Computed values

Compound; Case; Functional; Remark; Mass-weighted displacement ΔQ between the charge states (+2/+1) [amu^½ Å]; Largest displacement of an atom between the charge states (+2/+1) [Å]
hexagonal lanthanum sesquioxide; Zn_La defect, net magnetization 3 μB (q = +2), 2 μB (q = +1); HSE06; "the same atoms are lower as another defect; the spin is unsure"; 3.61; 0.18